## LaIrAs2 (R-3m), (11-20) surface, 10.2 Å film
r²SCAN+SOC results
calculated E_gap: 0.00 eV

## N2V3 (R-3c, no. 167)
r2SCAN meta-GGA results
unit cell dimension a: 4.859 Å
c: 14.25 Å
mass per unit volume: 6.182 g/cm³
mean distance to the closest neighbouring atom: 1.963 Å
shortest interatomic distance: 1.963 Å

## CoAsS (Pca21), (010) surface, 11.0 Å film
r²SCAN+rVV10 results
electron affinity: 4.82 eV

## (0001)-oriented In3Ti4 surface (P63/m, no. 176), 11.8 Å film
r2SCAN meta-GGA results
mean distance to the closest neighbouring atom: 2.842 Å
slab thickness between the outermost nuclei: 9.923 Å
shortest interatomic distance: 2.788 Å

## Au2BaSn (P63/mmc, no. 194)
DFT (PBEsol) results
average DOS within approximately ±0.4 eV of the Fermi level: 0.501 states/eV per atom

## CaNb3O6 (Immm, no. 71), O-site Se (site 3 of 3), 1 in 24
WC results
remark: doubtful: it includes the strain energy of another functional's geometry
substitution energy: 5.11 eV

## CdP2Si chalcopyrite, Cd-site Pd, 1 in 10
DD-r²SCANH results
calculated max. energy gap near EF: 1.006 eV
calculated E_LUMO − E_HOMO: 1.006 eV
expt.: undoped CdP2Si (chalcopyrite, I-42d): band gap = 2.2 eV (298 K)

## Co8RhS8 (I4/mmm, no. 139), Co-site Fe, 1 in 16
r²SCAN+rVV10 results
average DOS within approximately ±0.4 eV of the Fermi level: 0.470 states/eV per atom

## ζ′-Au5Sn, Sn-site Pb, 1 in 4
rev-vdW-DF2 results
average DOS within approximately ±0.4 eV of the Fermi level: 0.276 states/eV per atom

## CNTa2 (P-3m1, no. 164), neutral Ta vacancy (next to 3 C and 3 N), 32-atom cell
r2SCAN meta-GGA results
average DOS within approximately ±0.4 eV of the Fermi level: 0.397 states/eV per atom

## scheelite-type YVO4 (I41/a), W substituting for V, 1 in 4
PBEsol+U results
net spin magnetisation per cell: 1 Bohr magnetons
largest local magnetic moment (spin contribution): 0.499 Bohr magnetons

## α-BO7PZn3, O-site Se (site 1 of 9), 1 in 28
HSE06 hybrid DFT results
calculated max. energy gap near EF: 4.359 eV
calculated E_LUMO − E_HOMO: 4.359 eV

## Y4As3Te (Pmmm), P substituting for Te, 1 in 4
r2SCAN meta-GGA results
average DOS within approximately ±0.4 eV of the Fermi level: 0.199 states/eV per atom

## Al4Co7IrTa4 (Fd-3m, no. 227), far pair
DFT (PBEsol) results
remark: doubtful
E_int of the pair (< 0 for attraction): -0.018 eV

## AgAu9Cu8 (C2/m, no. 12), close pair
DFT (PBEsol) results
average DOS within approximately ±0.4 eV of the Fermi level: 0.311 states/eV per atom
E_int of the pair (< 0 for attraction): 0.102 eV

## (10-10)-oriented FeHf2V3 surface (P63/mmc, no. 194), 8.9 Å film
r2SCAN meta-GGA results
mean distance to the closest neighbouring atom: 2.575 Å
slab thickness between the outermost nuclei: 7.324 Å
shortest interatomic distance: 2.393 Å

## AgNiRu2 (Cmmm, no. 65), Ru-site In, 1 in 18
r²SCAN+SOC results
average DOS within approximately ±0.4 eV of the Fermi level: 1.273 states/eV per atom

## AsCuMg (P3m1, no. 156)
PET-OMat-S (machine-learned potential) results
wavenumber of the lowest-lying optical phonon at the Brillouin zone centre (negative if imaginary): 59.80 cm⁻¹

## Zr3NiCu2Al3 (P-62m)
EAM (force field) results
C44: 51.39 GPa
Voigt-Reuss-Hill Poisson ratio ν_VRH: 0.380
vL (polycrystal): 5.159 km s⁻¹
aggregate shear-wave velocity VS: 2.273 km s⁻¹
elastic Debye temperature θD: 300.3 K

## Ba4Bi4CaSr3 (I-42m, no. 121)
r2SCAN meta-GGA results
remark: doubtful: the cell and its end members may not have kept one structure
E_mix (ref. BaCaBi and BaSrBi, both P4/nmm): 4.816 meV atom⁻¹

## MgO4V2 (I41/amd, no. 141), vanadium-site Zn, 1 in 8
r2SCAN meta-GGA results
average DOS within approximately ±0.4 eV of the Fermi level: 0.409 states/eV per atom
near-EF spin polarization: 7.12 %
net spin magnetisation per cell: 1.265 Bohr magnetons
largest local magnetic moment (spin contribution): 1.576 Bohr magnetons

## (010)-oriented Au2GaTe3 surface (Cc, no. 9), 6.6 Å film
r2SCAN meta-GGA results
work function: 5.31 eV

## Sc6IrAs2 (P-62m), (10-10) surface, 12.6 Å film
HSE12s results
calculated E_gap: 0.00 eV

## SSe2Sn4Te (P4mm, no. 99)
DFT (PBEsol) results
calculated E_gap: 0.00 eV

## Cd3S4Se2Zn3 (P-4m2, no. 115), neutral Zn vacancy (next to 4 S), 24-atom cell, from the pure elements
HSE06 hybrid DFT results
remark: doubtful: it includes the strain energy of another functional's geometry
formation energy: 5.09 eV

## CoRu5W2 (Amm2, no. 38), W-site Ta (site 1 of 2), 1 in 8
r2SCAN meta-GGA results
average DOS within approximately ±0.4 eV of the Fermi level: 0.936 states/eV per atom

## GaInO4Zn (R3m, no. 160), In-site Mg, 1 in 4
HSE06 hybrid DFT results
remark: doubtful: it includes the strain energy of another functional's geometry
substitution energy: 0.60 eV

## GaGeNaO4 (I-4, no. 82), Ga-site Sn, 1 in 5
WC results
remark: doubtful: the moment doesn't fit the electron count, so bands are partly filled on this k-mesh
calculated max. energy gap near EF: 2.608 eV
calculated E_LUMO − E_HOMO: 0.000 eV

## Sr3ZnIn (Cmcm), (001) surface, 11.3 Å film
HSE06 hybrid DFT results
work function: 2.89 eV

## Ir2MgRhY3Zn2 (Amm2, no. 38)
PET-MAD-S 1.6 (machine-learned potential) results
incompressibility: 100 GPa

## (100)-oriented TiV5 surface (Cmmm, no. 65), 10.8 Å film
r2SCAN meta-GGA results
average DOS within approximately ±0.2 eV of the Fermi level: 1.557 states/eV per atom

## (11-20)-oriented Bi2O6U surface (P-3m1, no. 164), 5.8 Å film
r²SCAN+D4 results
electron affinity: 4.07 eV